Computed values

We ran DFT (LDA) on the (010) surface of PdNiGeSi (space group Pmc21) (11.8 Å film) and found that its E_surf is 1.92 J/m2. When the GeSc2Se2Te2(100) surface (space group Imm2) (8.4 Å film) is calculated with optB88-vdW (remark: doubtful: it includes the strain energy of another functional's geometry), the E_surf is 0.39 J/m2. We ran PET-OMat-S (machine-learned potential) on the lacunar spinel GaNb4Se8(001) surface (15.5 Å film) and found that its E_surf is 0.26 J/m2. When a (11-20)-oriented surface of millerite (NiS) (14.1 Å film) is calculated with DFT-PBEsol, the E_surf is 0.81 J/m2. When the AgMgY(10-10) surface (space group P-62m) (6.5 Å film) is calculated with DFT-PBEsol, the E_surf is 1.24 J/m2. When the CoFe2Ni(110) surface (space group P4/mmm) (6.1 Å film) is calculated with DFT-PBEsol, the E_surf is 2.31 J/m2. When the CoGeIrSi(001) surface (space group P2_1) (4.8 Å film) is calculated with MACE-MPA-0 (machine-learned potential), the E_surf is 1.18 J/m2. We ran DFT-PBEsol on the K2NiF4-type Ba2O4Pb(001) surface (20.1 Å film) (remark: doubtful: it includes the strain energy of another functional's geometry) and found that its E_surf is 0.62 J/m2. We ran PET-MAD-S 1.6 (machine-learned potential) on the BrCu2P(11-20) surface (space group R3m) (3.6 Å film) and found that its E_surf is 0.37 J/m2. When the bcc Fe(001) surface (space group Im-3m) (7.1 Å film) is calculated with MEAM (force field), the E_surf is 2.51 J/m2. As measured, Fe (Im-3m) has a mean surface energy of 2.1 J/m² (generally measured just below the melting point). When the (110) surface of Ti (space group Fm-3m) (18.6 Å film) is calculated with CHGNet 0.3.0 (machine-learned potential), the E_surf is 0.99 J/m2. When Ti (P63/mmc) is measured, the mean surface energy is 1.7 J/m². We ran DFT-r2SCAN on the Fe3Ni2(0001) surface (space group R-3m) (4.0 Å film) (remark: doubtful: it includes the strain energy of another functional's geometry) and found that its E_surf is 2.41 J/m2.